{"compound": "Zr2MoTc3", "space_group": "R-3m, No. 166", "method": "r²SCAN", "logarithmic moment ω_log of the Eliashberg spectral function at the r2SCAN level [meV]": 14.7, "London magnetic penetration depth of the defect-free crystal from r2SCAN [nm]": 58, "ξ_clean (r²SCAN) [nm]": 34, "superconducting gap variation over the Fermi surface (r2SCAN) [%]": 39, "electron–phonon coupling constant times mean square phonon energy in r2SCAN [meV²]": 272, "depairing current density Jd of the defect-free crystal [MA/cm²]": 89}
{"compound": "ZrNiSb", "space_group": "Pnma, No. 62", "method": "r²SCAN", "logarithmic moment ω_log of the Eliashberg spectral function at the r2SCAN level [meV]": 14.7, "λep⟨(ħω)²⟩ [meV²]": 85}
{"compound": "BaAlSi", "space_group": "P-6m2, No. 187", "method": "r²SCAN", "logarithmic moment ω_log of the Eliashberg spectral function at the r2SCAN level [meV]": 12.7, "London magnetic penetration depth of the defect-free crystal from r2SCAN [nm]": 77, "ξ_clean (r²SCAN) [nm]": 95, "superconducting gap variation over the Fermi surface (r2SCAN) [%]": 30, "electron–phonon coupling constant times mean square phonon energy in r2SCAN [meV²]": 197}
{"compound": "Li3MgB4", "space_group": "P-6m2, No. 187", "method": "r²SCAN", "logarithmic moment ω_log of the Eliashberg spectral function at the r2SCAN level [meV]": 51.7, "London magnetic penetration depth of the defect-free crystal from r2SCAN [nm]": 47, "ξ_clean (r²SCAN) [nm]": 123, "superconducting gap variation over the Fermi surface (r2SCAN) [%]": 232, "electron–phonon coupling constant times mean square phonon energy in r2SCAN [meV²]": 2104}
{"compound": "Pt6ZnGa", "space_group": "Fm-3m, No. 225", "method": "r²SCAN", "logarithmic moment ω_log of the Eliashberg spectral function at the r2SCAN level [meV]": 8.6, "London magnetic penetration depth of the defect-free crystal from r2SCAN [nm]": 49, "ξ_clean (r²SCAN) [nm]": 159, "superconducting gap variation over the Fermi surface (r2SCAN) [%]": 31, "electron–phonon coupling constant times mean square phonon energy in r2SCAN [meV²]": 82, "Bc(0 K) [mT]": 33}
{"compound": "KNb4O6", "space_group": "P4/mmm", "method": "r²SCAN", "logarithmic moment ω_log of the Eliashberg spectral function at the r2SCAN level [meV]": 23.5, "London magnetic penetration depth of the defect-free crystal from r2SCAN [nm]": 72, "ξ_clean (r²SCAN) [nm]": 103, "superconducting gap variation over the Fermi surface (r2SCAN) [%]": 132, "λep⟨(ħω)²⟩ [meV²]": 576}
{"compound": "KNb2B2O2", "space_group": "R-3m, No. 166", "method": "r²SCAN", "logarithmic moment ω_log of the Eliashberg spectral function at the r2SCAN level [meV]": 30.2, "London magnetic penetration depth of the defect-free crystal from r2SCAN [nm]": 54, "ξ_clean (r²SCAN) [nm]": 5329, "electron–phonon coupling constant times mean square phonon energy in r2SCAN [meV²]": 490}
{"compound": "LiAl3", "space_group": "P63/mmc", "method": "r²SCAN", "logarithmic moment ω_log of the Eliashberg spectral function at the r2SCAN level [meV]": 25.3, "London magnetic penetration depth of the defect-free crystal from r2SCAN [nm]": 30, "ξ_clean (r²SCAN) [nm]": 792, "superconducting gap variation over the Fermi surface (r2SCAN) [%]": 25, "electron–phonon coupling constant times mean square phonon energy in r2SCAN [meV²]": 390}
{"compound": "LiYRh4", "space_group": "F-43m, No. 216", "method": "r²SCAN", "logarithmic moment ω_log of the Eliashberg spectral function at the r2SCAN level [meV]": 11.1, "London magnetic penetration depth of the defect-free crystal from r2SCAN [nm]": 67, "ξ_clean (r²SCAN) [nm]": 8, "superconducting gap variation over the Fermi surface (r2SCAN) [%]": 17, "electron–phonon coupling constant times mean square phonon energy in r2SCAN [meV²]": 293}
{"compound": "Mg2PtCu", "space_group": "Fm-3m, No. 225", "method": "r²SCAN", "logarithmic moment ω_log of the Eliashberg spectral function at the r2SCAN level [meV]": 9.9, "electron–phonon coupling constant times mean square phonon energy in r2SCAN [meV²]": 80}
{"compound": "Zr4Ni4Sn3Sb", "space_group": "P-43m", "method": "r²SCAN", "logarithmic moment ω_log of the Eliashberg spectral function at the r2SCAN level [meV]": 21.1, "λep⟨(ħω)²⟩ [meV²]": 73}
{"compound": "TiSiS", "space_group": "P4/nmm", "method": "r²SCAN", "logarithmic moment ω_log of the Eliashberg spectral function at the r2SCAN level [meV]": 32.0, "electron–phonon coupling constant times mean square phonon energy in r2SCAN [meV²]": 157}
{"compound": "CaYAl2Si2", "space_group": "P-6m2, No. 187", "method": "r²SCAN", "logarithmic moment ω_log of the Eliashberg spectral function at the r2SCAN level [meV]": 15.7, "London magnetic penetration depth of the defect-free crystal from r2SCAN [nm]": 63, "ξ_clean (r²SCAN) [nm]": 314, "superconducting gap variation over the Fermi surface (r2SCAN) [%]": 46, "electron–phonon coupling constant times mean square phonon energy in r2SCAN [meV²]": 240}
{"compound": "Ni2In3", "space_group": "P-3m1, No. 164", "method": "r²SCAN", "logarithmic moment ω_log of the Eliashberg spectral function at the r2SCAN level [meV]": 14.5, "electron–phonon coupling constant times mean square phonon energy in r2SCAN [meV²]": 44}
{"compound": "ScMoB4", "space_group": "Immm, No. 71", "method": "r²SCAN", "logarithmic moment ω_log of the Eliashberg spectral function at the r2SCAN level [meV]": 32.7, "London magnetic penetration depth of the defect-free crystal from r2SCAN [nm]": 42, "ξ_clean (r²SCAN) [nm]": 368, "superconducting gap variation over the Fermi surface (r2SCAN) [%]": 109, "electron–phonon coupling constant times mean square phonon energy in r2SCAN [meV²]": 1048}
{"compound": "CaPdGeSi2", "space_group": "I4mm, No. 107", "method": "r²SCAN", "logarithmic moment ω_log of the Eliashberg spectral function at the r2SCAN level [meV]": 15.2, "London magnetic penetration depth of the defect-free crystal from r2SCAN [nm]": 51, "ξ_clean (r²SCAN) [nm]": 145, "superconducting gap variation over the Fermi surface (r2SCAN) [%]": 35, "electron–phonon coupling constant times mean square phonon energy in r2SCAN [meV²]": 293}
{"compound": "Li5CuSi2", "space_group": "P-4m2", "method": "r²SCAN", "logarithmic moment ω_log of the Eliashberg spectral function at the r2SCAN level [meV]": 24.6, "London magnetic penetration depth of the defect-free crystal from r2SCAN [nm]": 41, "ξ_clean (r²SCAN) [nm]": 4071, "electron–phonon coupling constant times mean square phonon energy in r2SCAN [meV²]": 356}
{"compound": "LiPb3", "space_group": "Pm-3m, No. 221", "method": "r²SCAN", "logarithmic moment ω_log of the Eliashberg spectral function at the r2SCAN level [meV]": 6.0, "London magnetic penetration depth of the defect-free crystal from r2SCAN [nm]": 39, "ξ_clean (r²SCAN) [nm]": 85, "superconducting gap variation over the Fermi surface (r2SCAN) [%]": 26, "electron–phonon coupling constant times mean square phonon energy in r2SCAN [meV²]": 86}
{"compound": "Tc2BeSi2", "space_group": "I4/mmm, No. 139", "method": "r²SCAN", "logarithmic moment ω_log of the Eliashberg spectral function at the r2SCAN level [meV]": 14.4, "λL (clean limit) [nm]": 62, "ξ_clean (r²SCAN) [nm]": 9, "superconducting gap variation over the Fermi surface (r2SCAN) [%]": 84, "electron–phonon coupling constant times mean square phonon energy in r2SCAN [meV²]": 618}
{"compound": "ZrRuSb", "space_group": "F-43m", "method": "r²SCAN", "logarithmic moment ω_log of the Eliashberg spectral function at the r2SCAN level [meV]": 14.9, "London magnetic penetration depth of the defect-free crystal from r2SCAN [nm]": 66, "ξ_clean (r²SCAN) [nm]": 31, "superconducting gap variation over the Fermi surface (r2SCAN) [%]": 21, "electron–phonon coupling constant times mean square phonon energy in r2SCAN [meV²]": 241}
{"compound": "Ti2Nb8Cu", "space_group": "I4/mmm, No. 139", "method": "r²SCAN", "logarithmic moment ω_log of the Eliashberg spectral function at the r2SCAN level [meV]": 13.5, "London magnetic penetration depth of the defect-free crystal from r2SCAN [nm]": 52, "ξ_clean (r²SCAN) [nm]": 18, "superconducting gap variation over the Fermi surface (r2SCAN) [%]": 30, "electron–phonon coupling constant times mean square phonon energy in r2SCAN [meV²]": 337, "Bc(0 K) [mT]": 254}
{"compound": "CaPdH2", "space_group": "P4/mmm", "method": "r²SCAN", "logarithmic moment ω_log of the Eliashberg spectral function at the r2SCAN level [meV]": 40.7, "London magnetic penetration depth of the defect-free crystal from r2SCAN [nm]": 39, "ξ_clean (r²SCAN) [nm]": 1427, "superconducting gap variation over the Fermi surface (r2SCAN) [%]": 123, "electron–phonon coupling constant times mean square phonon energy in r2SCAN [meV²]": 2180}
{"compound": "Li2PdH2", "space_group": "I4/mmm, No. 139", "method": "r²SCAN", "logarithmic moment ω_log of the Eliashberg spectral function at the r2SCAN level [meV]": 44.1, "electron–phonon coupling constant times mean square phonon energy in r2SCAN [meV²]": 758}
{"compound": "β-MoB2", "space_group": "R-3m", "method": "r²SCAN", "logarithmic moment ω_log of the Eliashberg spectral function at the r2SCAN level [meV]": 36.6, "London magnetic penetration depth of the defect-free crystal from r2SCAN [nm]": 37, "ξ_clean (r²SCAN) [nm]": 1029, "electron–phonon coupling constant times mean square phonon energy in r2SCAN [meV²]": 915}
{"compound": "Li4RhH4", "space_group": "I4/m, No. 87", "method": "r²SCAN", "logarithmic moment ω_log of the Eliashberg spectral function at the r2SCAN level [meV]": 42.7, "electron–phonon coupling constant times mean square phonon energy in r2SCAN [meV²]": 2027, "Bc(0 K) [mT]": 0}
{"compound": "Ca3AgAl5", "space_group": "P-3m1, No. 164", "method": "r²SCAN", "logarithmic moment ω_log of the Eliashberg spectral function at the r2SCAN level [meV]": 22.1, "London magnetic penetration depth of the defect-free crystal from r2SCAN [nm]": 48, "ξ_clean (r²SCAN) [nm]": 3682, "electron–phonon coupling constant times mean square phonon energy in r2SCAN [meV²]": 221}
{"compound": "Li2SrGe2", "space_group": "I4/mmm", "method": "r²SCAN", "logarithmic moment ω_log of the Eliashberg spectral function at the r2SCAN level [meV]": 15.1, "electron–phonon coupling constant times mean square phonon energy in r2SCAN [meV²]": 135}